Simulation summary

When the aqueous cleavage of the In-As bond of In(OH)2(H2O)-AsH2 (a cluster model of InAs) by water (1 further explicit water, in pure water, hydrolysis) is calculated with ωB97M-V/SMD//B3LYP-D4 (remark: this method missed its lab check; includes the metal's uptake of water; the metal may hold too few waters), the ΔG(separated reactants → reactant complex) at 25 °C is 0.7 kJ mol⁻¹, the Gibbs energy of the first transition state relative to the separated reactants, 3 H transfers, 25 °C is 104.8 kJ mol⁻¹, the Gibbs energy of the reaction intermediate referenced to the infinitely separated reactants (bond still intact, nothing newly coordinated to the metal except water, 25 °C) is 50.9 kJ mol⁻¹ and the ΔG of TS2 vs. separated reactants (In–As cleavage, 25 °C) is 57.7 kJ mol⁻¹.

We ran PBE0-D3(BJ)/SMD//B3LYP-D4 on the aqueous cleavage of the Hf-N bond of Hf(NH2)3-NHHf(NH2)3 (a cluster model of a nitrogen-rich nitride of Hf) by OH⁻ (3 further explicit waters, etchant at 1 mol/L, hydrolysis) (remark: this method missed its lab check; includes the metal's uptake of water; the metal may hold too few waters; forms with a further bridge, which can be much lower, were left out) and found that its ΔG(separated reactants → reactant complex) at 25 °C is -306.1 kJ mol⁻¹ and its free energy barrier to Hf–N bond breaking measured from the isolated reactants at 25 °C is -258.0 kJ mol⁻¹.

We ran PBE0-D3(BJ)/SMD//B3LYP-D4 on acidic Mo–O hydrolysis (cluster: MoO2(OH)-OMoO2OH, model for: MoO3, etchant: aq. H3O⁺) (explicit solvation by 3 extra waters, 1 molar etchant, hydrolytic mechanism) (remark: this method missed its lab check; includes the metal's uptake of water; the metal may hold too few waters; forms with a further bridge, which can be much lower, were left out) and found that its ΔG(separated reactants → reactant complex) at 25 °C is 27.4 kJ mol⁻¹, its free energy barrier to Mo–O bond breaking measured from the isolated reactants at 25 °C is 66.7 kJ mol⁻¹ and its Gibbs energy ΔG of the post-reactive complex relative to the reactants at infinite separation (25 °C) is 63.2 kJ mol⁻¹.

We ran ωB97M-V/SMD//B3LYP-D4 on Si–O bond scission in aqueous Si(OSiH3)(OH)2-OH, a molecular model of SiO2, by H2O with the aid of H3PO4 (associative pathway, 3 additional explicit waters, etchant concentration 1 mol/L) (remark: this method missed its lab check) and found that its ΔG(separated reactants → reactant complex) at 25 °C is 18.9 kJ mol⁻¹, its ΔG of the adduct intermediate with respect to the separate reactants at 25 °C is 80.1 kJ mol⁻¹ and its Gibbs energy ΔG of the post-reactive complex relative to the reactants at infinite separation (25 °C) is 22.0 kJ mol⁻¹.

When OH⁻ attack on a Si(GeH3)(SiH3)(OH)-GeH3 cluster representing SiGe with Si–Ge bond rupture in aqueous medium (associative pathway, 3 additional explicit waters, etchant concentration 1 mol/L) is calculated with r²SCAN-D4/SMD//B3LYP-D4 (remark: this method missed its lab check), the ΔG(separated reactants → reactant complex) at 25 °C is -20.4 kJ mol⁻¹, the Gibbs free energy of the first transition state (Si-O bond formation) relative to the separated reactants at 25 °C is 40.5 kJ mol⁻¹, the relative free energy ΔG of the adduct IM1 at 25 °C (separated reactants taken as zero) is 3.2 kJ mol⁻¹, the G_rel of intermediate 2 after bond scission and attachment of a new group to the center (25 °C, reference: separated reactants) is -17.3 kJ mol⁻¹, the ΔG‡ for H transfer via TS3 measured from the separated reactants at 25 °C is -14.6 kJ mol⁻¹ and the Gibbs energy ΔG of the post-reactive complex relative to the reactants at infinite separation (25 °C) is -78.7 kJ mol⁻¹.

We ran r²SCAN-D4/SMD//B3LYP-D4 on Si-H scission by HF (aq., SiH(SiH3)2-H cluster for Si) (associative pathway, 4 additional explicit waters, etchant concentration 1 mol/L) (remark: this method missed its lab check) and found that its ΔG(separated reactants → reactant complex) at 25 °C is 30.7 kJ mol⁻¹, its ΔG of the adduct intermediate with respect to the separate reactants at 25 °C is 75.7 kJ mol⁻¹, its free energy of the second transition state (Si–H bond breaking with 2 hydrogen transfers) with respect to the isolated reactants at 25 °C is 73.4 kJ mol⁻¹ and its Gibbs energy ΔG of the post-reactive complex relative to the reactants at infinite separation (25 °C) is -22.2 kJ mol⁻¹.

We ran r²SCAN-D4/SMD//B3LYP-D4 on H2PO4⁻ attack on a Si(CH3)(NH2)2-NHSiH3 cluster representing SiCN with Si–N bond rupture in aqueous medium (associative pathway, 3 additional explicit waters, etchant concentration 1 mol/L) (remark: this method missed its lab check) and found that its ΔG(separated reactants → reactant complex) at 25 °C is 3.7 kJ mol⁻¹, its Gibbs free energy of the first transition state (Si-O bond formation) relative to the separated reactants at 25 °C is 23.0 kJ mol⁻¹, its relative free energy ΔG of the adduct IM1 at 25 °C (separated reactants taken as zero) is -19.5 kJ mol⁻¹, its relative Gibbs energy of TS2 (hydrogen transfer, 25 °C, separated reactants as zero) is -5.1 kJ mol⁻¹, its second-intermediate free energy referenced to the free reactants (adduct, 25 °C) is -14.9 kJ mol⁻¹ and its Gibbs free energy of TS3 (Si-N bond cleavage) relative to the separated reactants at 25 °C is 1.6 kJ mol⁻¹.

We ran ωB97M-V/SMD//B3LYP-D4 on the aqueous oxidation of the Ga-P bond of Ga(OH)2(H2O)-PH2 (a cluster model of GaP) by H2O2 (no further explicit waters, etchant at 1 mol/L, multistep oxidation) (remark: this method missed its lab check; includes the metal's uptake of water; the metal may hold too few waters) and found that its ΔG(separated reactants → reactant complex) at 25 °C is 7.7 kJ mol⁻¹, its Gibbs energy of the first transition state relative to the separated reactants (Ga-O forms, Ga-O breaks and H transfer, 25 °C) is 63.4 kJ/mol, its ΔG of the first intermediate (bond unbroken, new non-aqua ligand on the metal) vs. separated reactants at 25 °C is 10.0 kJ mol⁻¹, its Gibbs energy ΔG at 25 °C of transition state 2 (3 hydrogen transfers) referenced to infinitely separated reactants is 91.2 kJ mol⁻¹, its Gibbs free energy of the second intermediate (bond intact, new non-water ligand on the metal) relative to the separated reactants at 25 °C is 27.0 kJ mol⁻¹ and its Gibbs energy ΔG of the post-reactive complex relative to the reactants at infinite separation (25 °C) is -346.2 kJ mol⁻¹.